Simulation summary

With r2SCAN+U, we obtain for ilmenite-type LiAsO3 in R-3 a density of 4.54 g/cm³. As measured, LiAsO3 (C2/c) has a density of 3.66 g/cm³ (single crystal, pycnometry). Calculations on BiFeWO6 in Pna21 with r2SCAN+U yield a density of 8.19 g/cm³. With r2SCAN+rVV10, we obtain for Pt3Te4 in R3m a shear modulus of 18 GPa and a Young's modulus of 48 GPa. Calculations on SnZrO4 in Cmmm with HSE06 yield a computed least direct gap of 3.89 eV. With r²SCAN, we obtain for SiO2S in R-3m a volume of 15.2 Å³ per atom. Calculations on Sn2SbAs3 in I4/mmm with r2SCAN+rVV10 yield a volume of 23.7 Å³ per atom. With linear response in r2SCAN, we obtain for Ti6Ru6AsP5 in P-62m (spin-orbit: if heavy) an electron-phonon coupling λ of 2.13. Calculations on ScAl3(BO3)4 in R32 with r2SCAN+rVV10 yield a shear modulus of 102 GPa and a Young's modulus of 264 GPa. Calculations on LaAlO3 (LAO) in Imma with r²SCAN yield a magnetic moment of 0.00 μB per atom. Calculations on Zr4Mg3Y in P4mm with r²SCAN yield a formation energy of 0.02 eV per atom. With r2SCAN+U, we obtain for Ca2MnO4 (dicalcium manganate) in I41/acd a shear modulus of 85 GPa and a Young's modulus of 215 GPa. With vdW-DF-cx, we obtain for NbOBr2 (niobium oxide dibromide) in C2 a volume of 22.9 Å³ per atom.